With r²SCAN, we obtain for ScZrRuPt in F-43m, No. 216 (+2% (001) biaxial strain) (remark: doubtful) an elastic strain energy of 0.243 meV atom⁻¹.